{"formula": "iron(III) arsenate", "sg": "Pmn21, No. 31", "xc": "DFT (PBEsol)", "remark": "not the ground state", "lattice parameter along the a axis [Å]": 5.818, "unit cell dimension b [Å]": 4.908, "lattice constant c [Å]": 4.705}
{"formula": "ordered Cs0.5K0.5InI2", "sg": "P2/m, No. 10", "xc": "DFT (r2SCAN)", "lattice parameter along the a axis [Å]": 8.859, "unit cell dimension b [Å]": 5.108, "lattice constant c [Å]": 8.899}
{"formula": "SrHOI", "sg": "C2/m, No. 12", "xc": "DFT (PBEsol)", "lattice parameter along the a axis [Å]": 11.99, "unit cell dimension b [Å]": 4.343, "lattice constant c [Å]": 7.501}
{"formula": "Nb2Ni9Cu", "sg": "P4/mmm, No. 123", "case": "vanadium incorporated on the Nb sublattice, 1 out of 8", "xc": "DFT (r2SCAN)", "lattice parameter along the a axis [Å]": 3.597, "lattice constant c [Å]": 10.66, "doped-site bond distance d_avg, averaged over the 12 nearest neighbours [Å]": 2.502, "volume change per atom [%]": -0.846}
{"formula": "GaAl3PAs3", "sg": "Pmm2", "case": "In substituting for Ga, 1 in 4", "xc": "DFT (r2SCAN)", "lattice parameter along the a axis [Å]": 3.998, "unit cell dimension b [Å]": 7.986, "lattice constant c [Å]": 5.648, "doped-site bond distance d_avg, averaged over the 4 nearest neighbours [Å]": 2.575, "volume change per atom [%]": 1.420}
{"formula": "TaNi", "sg": "P63/mmc, No. 194", "case": "Ag incorporated on the Ni sublattice (AgNi), 1 out of 18", "xc": "DFT (r2SCAN)", "lattice parameter along the a axis [Å]": 4.953, "lattice constant c [Å]": 8.038, "doped-site bond distance d_avg, averaged over the 12 nearest neighbours [Å]": 2.749, "volume change per atom [%]": 1.325}
{"formula": "Ta4CN3", "sg": "P-6m2, No. 187", "xc": "DFT (r2SCAN)", "lattice parameter along the a axis [Å]": 2.963, "lattice constant c [Å]": 11.50, "volumetric mass density [g/cm³]": 14.77, "mean NN distance [Å]": 2.219, "shortest interatomic distance [Å]": 2.214}
{"formula": "ScHfRuNi", "sg": "F-43m, No. 216", "xc": "DFT (r2SCAN)", "lattice parameter along the a axis [Å]": 6.374}
{"formula": "Zn3Ta2O8", "sg": "C2/c, No. 15", "case": "Co incorporated on the Ta sublattice (CoTa), 1 out of 4", "xc": "DFT (r2SCAN)", "lattice parameter along the a axis [Å]": 8.746, "unit cell dimension b [Å]": 8.285, "lattice constant c [Å]": 9.372, "doped-site bond distance d_avg, averaged over the 6 nearest neighbours [Å]": 1.860, "volume change per atom [%]": -3.765}
{"formula": "ordered Sn0.5Ge0.25Si0.25", "sg": "P63mc, No. 186", "xc": "DFT (r2SCAN)", "lattice parameter along the a axis [Å]": 4.257, "lattice constant c [Å]": 14.27}
{"formula": "FeSi-type PdAl", "case": "Li incorporated on the Pd sublattice (LiPd), 1 out of 16", "xc": "DFT (r2SCAN)", "lattice parameter along the a axis [Å]": 4.867, "doped-site bond distance d_avg, averaged over the 13 nearest neighbours [Å]": 2.789, "volume change per atom [%]": 0.121}
{"formula": "SrPbHf2O6", "sg": "Amm2, No. 38", "case": "Au incorporated on the Pb sublattice (AuPb), 1 out of 4", "xc": "hybrid DFT (HSE06)", "lattice parameter along the a axis [Å]": 4.124, "unit cell dimension b [Å]": 8.199, "lattice constant c [Å]": 8.078, "doped-site bond distance d_avg, averaged over the 4 nearest neighbours [Å]": 2.254, "volume change per atom [%]": -2.517}
{"formula": "aureolin (K3CoN6O12)", "xc": "DFT (r2SCAN)", "lattice parameter along the a axis [Å]": 10.43, "experiment": "a = 10.48 Å"}
{"formula": "Pd2AuSn", "sg": "P4/mmm, No. 123", "xc": "DFT (r2SCAN)", "lattice parameter along the a axis [Å]": 4.170, "lattice constant c [Å]": 3.870}
{"formula": "Ba2LaRuO6", "sg": "P-1, No. 2", "case": "Lu incorporated on the Ba sublattice (LuBa), with 12.5% lutetium", "xc": "DFT (PBEsol)", "remark": "not the ground state", "lattice parameter along the a axis [Å]": 5.901, "unit cell dimension b [Å]": 5.968, "lattice constant c [Å]": 6.003, "doped-site bond distance d_avg, averaged over the 12 nearest neighbours [Å]": 2.850, "volume change per atom [%]": -2.130}
{"formula": "Y4Au3Zn", "sg": "P4/mmm", "xc": "DFT (r2SCAN)", "lattice parameter along the a axis [Å]": 3.591, "lattice constant c [Å]": 14.22, "volumetric mass density [g/cm³]": 9.164, "mean NN distance [Å]": 3.089, "shortest interatomic distance [Å]": 3.077}